According to r2SCAN with HSE06 band edges, Sn at the In position in In2Cu2TeS3 (space group C2, #5) has a transition level above valence band (+1/0) of 0.85 eV, a transition level below conduction band (+1/0) of 0.19 eV, a transition level above valence band (0/-1) of 0.99 eV and a transition level below conduction band (0/-1) of 0.05 eV.
At the r2SCAN with HSE06 band edges level, a vacancy on the P sublattice in wurtzite GaP (space group P63mc, #186) (under the most favorable growth conditions for the defect) (remark: further charges may be stable) shows a formation energy with Fermi level at valence band top (charge +3) of 1.93 eV, a formation energy with Fermi level at valence band top (charge +2) of 1.95 eV, a formation energy with Fermi level at valence band top (charge +1) of 1.87 eV, a formation energy with Fermi level at valence band top (charge 0) of 2.94 eV, a formation energy with Fermi level at valence band top (charge -1) of 3.94 eV and a formation energy with Fermi level at valence band top (charge -2) of 5.67 eV.
According to r2SCAN, the CoFe7(0 1 1) surface (space group Immm, #71) (terminated by Fe over Co) has a work function of 4.42 eV.
According to r2SCAN, the (100) surface of SrIr4B4 (space group P42/n) (ending in half a plane of Sr over Ir) has an outer atoms move out from slab middle (Sr) of -0.08 Å.
At the r2SCAN level, a random solid solution of BaSrO (49.2% Ba) (space group Fm-3m, #225) shows a volume of 19.2 Å³ per atom.
According to r2SCAN, the (001) surface of Ba2YAlO5 (space group P21/c) (ending in O over O and Ba) has an outer atoms move out from slab middle (O) of -0.37 Å.
At the r2SCAN level, a self-localized electron in witherite (BaCO3) (space group Pnma, #62) shows a trapping energy of 1.01 eV, a level below conduction band of 3.50 eV, a distortion energy of 2.49 eV and a hopping barrier of 0.87 eV.
At the r2SCAN with HSE06 band edges level, Al at the Zn position in V2Zn4O9 (space group P21, #4) (on the 2a site, fractional coordinates 0.28, 0.7, 0.39) (remark: further charges may be stable) shows a unpaired electrons (charge +1) of 0.00 and a unpaired electrons (charge 0) of 1.
According to r2SCAN with HSE06 band edges, Cr on Ge's site in zinc-blende GeSi (space group F-43m) has an emission width at 300 K (hole capture at charge -1) of 0.24 eV.
At the r2SCAN level, the shandite-type Sn2Ni3S2(01-12) surface (terminated by S over 2 Ni) shows a work function of 5.35 eV.
According to r2SCAN, the Zn2Ni4Y2La(2 0 -1) surface (space group C2/m, #12) (terminated by La over Y) has a work function of 2.42 eV.
According to r2SCAN, a neutral vacancy on the Ni sublattice in NiErC2 (space group Amm2, #38) (Ni-rich limit) has a formation energy of 1.91 eV.
According to r2SCAN, the PtNbB(1 1 0) surface (space group Cmcm, #63) (terminated by a half-occupied layer of Pt over B) has a work function of 5.00 eV.
According to r2SCAN+rVV10, the CdBaSbF(1 0 0) surface (space group P4/nmm, #129) (terminated by CdBaSbF over CdBaSbF) has an outer atoms move out from slab middle (Ba) of -0.20 Å, an outer atoms move out from slab middle (Cd) of -0.15 Å, an outer atoms move out from slab middle (Sb) of 0.20 Å and an outer atoms move out from slab middle (F) of -0.19 Å.
At the HSE06 level, a vacancy on the Se sublattice in MoWTe2Se2 (space group P-6m2, #187) (remark: further charges may be stable) shows a transition level above valence band (0/-1) of 0.81 eV and a transition level below conduction band (0/-1) of 0.25 eV.
According to r2SCAN with HSE06 band edges, a vacancy on the P sublattice in Na3BP2 (space group P21/c, #14) (Wyckoff position 4e at (0.45, 0.06, 0.73)) (remark: further charges may be stable) has a transition level above valence band (+1/0) of 1.75 eV, a transition level below conduction band (+1/0) of 0.86 eV, a transition level above valence band (0/-1) of 2.30 eV and a transition level below conduction band (0/-1) of 0.31 eV.